First-principles data

At the ωB97M-V//r²SCAN+rVV10 level, the reaction O-Hf(NEtMe)3* + NH3 → O-Hf(NH2)(NEtMe)2* + HNEtMe (co-reactant's ligand exchange; following O-H* + Hf(NEtMe)4 → O-Hf(NEtMe)3* + HNEtMe; the grafted Hf is bonded to one O and one OH of the surface) on α-cristobalite SiO2(101) with single silanols (one OH per surface Si) at 4.9 per nm² (A = 1.63 nm² per surface cell) (remark: not checked against measurements; includes a rearrangement after desorption; other bonds change too) shows a desorption energy of the gaseous product of -1.12 eV.